First-principles data

V_O–H complex near the a-Al$_2$O$_3$/a-SiO$_2$ interface, 0.5 Å into the a-SiO$_2$ from interface 1 by HSE (remark: one site in one model; an unsure charge correction; not checked against measurements) => energy released on binding a free H atom, with the defect in charge state +1 both before and after 4.65 eV, hydrogen binding energy (positive when bound, relative to the free atom) for a midgap Fermi level in amorphous Al$_2$O$_3$ 3.38 eV
amorphous Al2O3 with 7.2 OH per nm², C atom (bonded to 2 H and 2 C; one of 2 alike) of intact adsorbed BuOH, coverage 0.90 per nm² by HSE06 ΔSCF on r2SCAN+rVV10 geometries (remark: not checked against measurements; one small patch, and a learned potential made the glass; the surface is metastable, as it has a lower form) => core-level C 1s binding-energy shift (relative to C bonded to 2 H and 2 C in gaseous BuOH, a mean over 2 such atoms) -0.05 eV